Calculated properties

Cd2Ca3 in P-3m1, keeping the Ca3Ag2 lattice by r²SCAN → mean distance to the nearest neighbour 3.108 Å, mean distance from the Cd site to its 11 nearest neighbours 3.282 Å
YLaO2Te in I4mm by r²SCAN0 → calculated band gap 3.2 eV